First-principles data

We ran transition-state theory on r²SCAN+rVV10 on the reaction Ru(dmbd)(CO)3 → Ru(dmbd)(CO)2* + CO* (Ru(dmbd)(CO)3 = tricarbonyl(2,3-dimethylbutadiene)ruthenium) at a full inhibitor layer of acetylacetone (enol) (bound by Hacac → C5H7O2* + ½ H2; 3.4 per nm²), less one molecule per cell, on bare TiN(100) (1.78 nm² cell, gas at 10 Pa) (remark: not checked against measurements; with estimated vibrations) and found that its decadic logarithm of the reverse reaction rate constant, k in s⁻¹, at 250 °C is 4.6.

We ran transition-state theory on rev-vdW-DF2//r²SCAN+rVV10 on the reaction MoO2Cl2 → MoO2Cl* + Cl* at a full inhibitor layer of trimethoxy(propyl)silane (bound by Si(nPr)(OMe)3 → SiC5H13O2* + CH2O* + ½ H2; 2.0 per nm²), less one molecule per cell, on bare W(110) (1.48 nm² cell, gas at 10 Pa) (remark: not checked against measurements; a higher saddle may lie on the way; from a constrained structure, not a true saddle; the reference layer relaxed to a lower form; with estimated vibrations) and found that its decadic logarithm of the reverse reaction rate constant, k in s⁻¹, at 400 °C is 10.2 and its log10 γ (γ = reaction probability per collision) at 400 °C is 0.0.

When the reaction [C6H13S]* + HfCp(NMe2)3 → NMe2* + [C6H13S]Hf(C5H5)(NMe2)2 (HfCp(NMe2)3 = (cyclopentadienyl)tris(dimethylamido)hafnium) at a full inhibitor layer of hexanethiol (bound by HexSH + OH* → C6H13S* + H2O; 4.2 per nm²) on amorphous HfO2 with 6.7 OH per nm² (1.19 nm² cell, gas at 10 Pa) is calculated with transition-state theory on rev-vdW-DF2//r²SCAN+rVV10 (remark: not checked against measurements; a higher saddle may lie on the way; from a constrained structure, not a true saddle; in the adsorbed product the ligand only bridges to the surface; one patch of a glass that a learned potential made; other bonds change too; with estimated vibrations), the decadic logarithm of the reverse reaction rate constant, k in s⁻¹, at 250 °C is 11.7.

We ran transition-state theory on optB88-vdW//r²SCAN+rVV10 on the reaction O-H* + Hf(MeCp)2Me(OMe) → O-Hf(MeCp)2Me* + MeOH (Hf(MeCp)2Me(OMe) = methoxo(methyl)bis(methylcyclopentadienyl)hafnium) on hydroxylated m-ZrO₂(-111) surface (4.5 bridging OH/nm²) (cell footprint 1.33 nm², gas pressure set to 10 Pa) (remark: r2SCAN+rVV10 missed its lab check on sticking probabilities; a lower path may exist) and found that its decadic logarithm of the reverse reaction rate constant, k in s⁻¹, at 250 °C is 5.3 and its log10 γ (γ = reaction probability per collision) at 250 °C is 0.0.

When the reaction N-H* + MoCl5 → N-MoCl4* + HCl at a full inhibitor layer of acetic acid (bound by AcOH + NH2* → C2H3O2* + NH3; 4.3 per nm²), less one molecule per cell, on non-crystalline Si₃N₄ with 4.3 surface NH₂ and 4.3 surface NH per square nanometer (cell footprint 1.16 nm², gas pressure set to 10 Pa) is calculated with transition-state theory on rev-vdW-DF2//r²SCAN+rVV10 (remark: not checked against measurements; a higher saddle may lie on the way; from a constrained structure, not a true saddle; its edge-sharing tetrahedra may be unusually reactive; one patch of a glass that a learned potential made; the by-product is still bonded; the slab has a lower form; with estimated vibrations), the decadic logarithm of the reverse reaction rate constant, k in s⁻¹, at 400 °C is 9.4.

We ran transition-state theory on r²SCAN+rVV10 on the reaction HfCp2Cl2 → Hf(C5H5)2Cl* + Cl* (HfCp2Cl2 = dichlorobis(cyclopentadienyl)hafnium) at a full inhibitor layer of butanethiol (bound by BuSH → C4H9S* + ½ H2; 6.1 per nm²), less one molecule per cell, on bare Cu(111) (1.48 nm² cell, gas at 10 Pa) (remark: not checked against measurements; a product has no bond to the surface, and might desorb; a surface atom is drawn up, over an unknown barrier; an unconfirmed saddle; its electronic state is in doubt; the inhibitors move aside, over an unknown barrier; with estimated vibrations) and found that its decadic logarithm of the reverse reaction rate constant, k in s⁻¹, at 250 °C is 4.7.

We ran transition-state theory on HSE06-D3(BJ)//r²SCAN+rVV10 on the reaction O-H* + MoO2Cl2 → O-MoO2Cl* + HCl at a full inhibitor layer of 3-hexyne (bound by hexyne + H* → C6H11*; 2.7 per nm²), less one molecule per cell, on amorphous TiO₂ with 4.1 OH per 100 Å² of surface (cell footprint 1.46 nm², gas pressure set to 10 Pa) (remark: not checked against measurements; an unconfirmed saddle; one patch of a glass that a learned potential made; with estimated vibrations) and found that its decadic logarithm of the reverse reaction rate constant, k in s⁻¹, at 400 °C is 12.8 and its log10 γ (γ = reaction probability per collision) at 400 °C is 0.0.

We ran transition-state theory on rev-vdW-DF2//r²SCAN+rVV10 on the reaction CoCp(CO)2 → Co(C5H5)(CO)* + CO* (CoCp(CO)2 = dicarbonyl(cyclopentadienyl)cobalt) at a full inhibitor layer of acetylacetone (enol) (bound by Hacac → C5H7O2* + ½ H2; 2.5 per nm²), less one molecule per cell, on bare ruthenium(0001) (cell footprint 1.57 nm², gas pressure set to 10 Pa) (remark: not checked against measurements; from a constrained structure, not a true saddle; its electronic state is in doubt; with estimated vibrations) and found that its decadic logarithm of the reverse reaction rate constant, k in s⁻¹, at 250 °C is 9.2.

When the reaction [C2H5O]* + Hf(NMe2)4 → NMe2* + [C2H5O]Hf(NMe2)3 (Hf(NMe2)4 = tetrakis(dimethylamido)hafnium) at a full inhibitor layer of ethanol (bound by EtOH + OH* → C2H5O* + H2O; 5.4 per nm²) on amorphous Al₂O₃ with 7.2 OH per 100 Å² of surface (cell footprint 1.11 nm², gas pressure set to 10 Pa) is calculated with transition-state theory on ωB97M-V//r²SCAN+rVV10 (remark: not checked against measurements; from a constrained structure, not a true saddle; in the adsorbed product the ligand only bridges to the surface; one patch of a glass that a learned potential made; the products lie above the transition state; the slab has a lower form; with estimated vibrations), the decadic logarithm of the reverse reaction rate constant, k in s⁻¹, at 250 °C is 8.7.

We ran transition-state theory on r²SCAN+rVV10 on the reaction MoCl5 → MoCl4* + Cl* at a full inhibitor layer of bis(dimethylamino)dimethylsilane (bound by SiMe2(NMe2)2 → SiC6H17N2* + ½ H2; 2.0 per nm²) on bare molybdenum(110) (cell footprint 1.54 nm², gas pressure set to 10 Pa) (remark: not checked against measurements; from a constrained structure, not a true saddle; other bonds change too; the inhibitors move aside, over an unknown barrier; with estimated vibrations) and found that its decadic logarithm of the reverse reaction rate constant, k in s⁻¹, at 400 °C is 6.4.

When the reaction OH* + imidazole → N2C3H3* + H2O on amorphous SiO₂ with 4.1 OH per 100 Å² of surface (cell footprint 1.45 nm², gas pressure set to 10 Pa) is calculated with transition-state theory on optB88-vdW//r²SCAN+rVV10 (remark: r2SCAN+rVV10 missed its lab check on sticking probabilities; one patch of a glass that a learned potential made; the reference surface relaxed to a lower form; the slab has a lower form), the decadic logarithm of the reverse reaction rate constant, k in s⁻¹, at 250 °C is 8.9 and the log10 γ (γ = reaction probability per collision) at 250 °C is -12.2.

When the reaction Ru(C6H6)(chd) → Ru(chd)* + C6H6* (Ru(C6H6)(chd) = (benzene)(1,3-cyclohexadiene)ruthenium) on bare Co(0001) (0.84 nm² cell, gas at 10 Pa) is calculated with transition-state theory on r²SCAN+rVV10 (remark: this method missed its lab check on sticking probabilities; a higher saddle may lie on the way; crowded by its periodic images; the saddle may be that of another motion), the decadic logarithm of the reverse reaction rate constant, k in s⁻¹, at 250 °C is 2.0.

We ran transition-state theory on optB88-vdW//r²SCAN+rVV10 on the reaction Si-H* + Hf(MeCp)2Me2 → Si-Hf(MeCp)2Me* + CH4 (Hf(MeCp)2Me2 = dimethylbis(methylcyclopentadienyl)hafnium) on silicon (100) surface, 2×1 dimer reconstruction, with one hydrogen atom on each dimer atom (cell footprint 1.18 nm², gas pressure set to 10 Pa) (remark: r2SCAN+rVV10 missed its lab check on sticking probabilities) and found that its decadic logarithm of the reverse reaction rate constant, k in s⁻¹, at 250 °C is -6.5 and its log10 γ (γ = reaction probability per collision) at 250 °C is -9.3.

When the reaction [C2H3O2]* + HfCl4 → Cl* + [C2H3O2]HfCl3* at a full inhibitor layer of acetic acid (bound by AcOH → C2H3O2* + ½ H2; 7.2 per nm²) on bare Pt(111) (1.67 nm² cell, gas at 10 Pa) is calculated with transition-state theory on r²SCAN+rVV10 (remark: not checked against measurements; an inhibitor lifts off the surface, over an unknown barrier; an unconfirmed saddle; includes a rearrangement of the surface; with estimated vibrations), the decadic logarithm of the reverse reaction rate constant, k in s⁻¹, at 250 °C is 2.7 and the log10 of the one-way (forward) rate per site in s⁻¹ at 250 °C, with no reverse reaction is 4.0.

We ran transition-state theory on optB88-vdW//r²SCAN+rVV10 on the reaction MoO2Br2 → MoO2Br* + Br* (with one of the surface's OH pulled off it and onto the Mo) on Cu₂O(100) with 5.6 bridging OH/nm² (model of native copper oxide) (cell footprint 1.43 nm², gas pressure set to 10 Pa) (remark: r2SCAN+rVV10 missed its lab check on sticking probabilities) and found that its decadic logarithm of the reverse reaction rate constant, k in s⁻¹, at 250 °C is 4.0.